Simulation summary

[PBEsol] In3AlScYTe6 (C2, No. 5): DOS near EF (about ±0.4 eV) = 0.262 states/eV per atom, ΔE_mix vs. C2/m YSc2In3Te6 and C2/m YAl2In3Te6 = 7.439 meV/atom
[HSE06] Nb4AlC3 (P63/mmc), Cd substituting for Nb (3-fold site), 4.17% Cd: DOS near EF (about ±0.4 eV) = 0.216 states/eV per atom
[PBEsol] SnInY4C2 (P-6m2, No. 187), Y_In^{0} center, supercell of 32 atoms: DOS near EF (about ±0.4 eV) = 0.549 states/eV per atom
[mBEEF] Ir4LaSe8 (R-3m, No. 166), I_Se center (site 1 of 2), sublattice concentration 1/16: DOS near EF (about ±0.4 eV) = 0.296 states/eV per atom
[TM] In2NiY (Cmcm, No. 63): DOS near EF (about ±0.4 eV) = 0.465 states/eV per atom
[HISS] Sc8C3Se4O (R-3m, No. 166), Br_Se center (site 1 of 2), sublattice concentration 1/8: DOS near EF (about ±0.4 eV) = 0.267 states/eV per atom
[r2SCAN] Y2AgSn (P4/mmm), Au substituting for Ag, 1 in 8: DOS near EF (about ±0.4 eV) = 0.715 states/eV per atom
[mBEEF] PbTe3 (P4/nmm, No. 129), P_Te center (next to 6 Te), sublattice concentration 1/24 (remark: doubtful): DOS near EF (about ±0.4 eV) = 0.404 states/eV per atom
[r2SCAN] CV2 (P-3m1, No. 164), Cd_V center, sublattice concentration 1/18: DOS near EF (about ±0.4 eV) = 0.526 states/eV per atom
[LDA] GaY6Te5 (C2/m, No. 12): DOS near EF (about ±0.4 eV) = 0.450 states/eV per atom
[r2SCAN] Sn3Pd12Ti (P4/mmm, No. 123), Ga_Sn center (site 2 of 2), sublattice concentration 1/6: DOS near EF (about ±0.4 eV) = 0.337 states/eV per atom
[r2SCAN] MnFeVGeN (Fmmm, No. 69): DOS near EF (about ±0.4 eV) = 0.608 states/eV per atom, electron spin polarization in an energy window around EF = -32.55 %, maximum local spin moment = 3.074 μB
[vdW-DF3-opt1] PdTe2 (P-3m1), S substituting for Te, 1 in 36: DOS near EF (about ±0.4 eV) = 0.500 states/eV per atom
[r2SCAN] Ru3V2 (I4/mmm, No. 139), v_V^{0} center, supercell of 25 atoms: DOS near EF (about ±0.4 eV) = 0.730 states/eV per atom
[HSE06] Ge3Si7C2 (P3m1), Sb substituting for Ge (next to 1 Ge and 3 Si), 1 in 12: DOS near EF (about ±0.4 eV) = 0.092 states/eV per atom
[HISS] Ir2CaSrSi2 (P4mm, No. 99), Ir_Si^{0} center (site 2 of 2), supercell of 24 atoms: DOS near EF (about ±0.4 eV) = 0.375 states/eV per atom
[PBEsol] Co3Fe2 (P3m1, No. 156) (remark: doubtful): DOS near EF (about ±0.4 eV) = 1.403 states/eV per atom, electron spin polarization in an energy window around EF = -5.03 %, maximum local spin moment = 2.071 μB
[HSE06] Pd4Ni4SnGe3 (Fmm2): DOS near EF (about ±0.4 eV) = 0.173 states/eV per atom, ΔE_mix vs. P21/m PdNiSn and P21/m PdNiGe = 20.48 meV/atom
[r2SCAN] In4RuY5 (P4/mmm, No. 123), V_Ru^{0} center, supercell of 40 atoms: DOS near EF (about ±0.4 eV) = 0.579 states/eV per atom
[HISS] orthorhombic B5N4As (Imm2), zinc on the boron site (next to 3 N), substituted fraction x = 1/25 (remark: doubtful: the cell isn't fully relaxed): DOS near EF (about ±0.4 eV) = 0.030 states/eV per atom
[PBEsol] W3P (I-42m), Se substituting for P, 12.5% Se: DOS near EF (about ±0.4 eV) = 0.612 states/eV per atom
[HSE06] IrRhSrGe2 (I-4m2, No. 119): DOS near EF (about ±0.4 eV) = 0.223 states/eV per atom
[r2SCAN] Y2Au2In (P4/mbm): DOS near EF (about ±0.4 eV) = 0.550 states/eV per atom
[optB88-vdW] BiMgBa2O6 (Fm-3m, No. 225): DOS near EF (about ±0.4 eV) = 0.745 states/eV per atom